First-principles data

Crystal & Space group & Theory & Remark & net magnetization [μB per atom] \\
\hline
orthorhombic ordered Sc₀.₂₅Ga₀.₇₅N & Pmn2₁, no. 31 & DFT-r2SCAN & - & 0.00 \\
tetragonal La₂AlTaO₄N₂ & I4/mmm, no. 139 & DFT-HSE06 & - & 0.00 \\
Ga2IrO5 & P21/c & DFT-r2SCAN & the magnetic order is undecided & 0.03 \\
MgGaCl3 & R3c & DFT-r2SCAN & - & 0.00 \\
Zn2(CO3)S & Pna21 & r²SCAN+rVV10 & - & 0.00 \\
β-InSe & P6₃/mmc, no. 194 & r²SCAN+rVV10 & - & 0.00 \\
orthorhombic VPt₂Al₃ & Pmma, no. 51 & DFT-r2SCAN & - & 0.00 \\
BiPaNpO6 & P3m1 & DFT-HSE06 & the magnetic order is undecided & 0.33 \\
trigonal ScIn₂N₃ & P3m1, no. 156 & DFT-r2SCAN & - & 0.00 \\
monoclinic CoV₂O₅ & C2/c, no. 15 & r²SCAN+U & - & 0.62 \\
orthorhombic Cu₂Hg₂SnSe₅ & P2₁2₁2, no. 18 & r²SCAN+rVV10 & - & 0.00 \\
monoclinic GeTa₂O₇ & P2/c, no. 13 & r²SCAN+rVV10 & - & 0.00 \\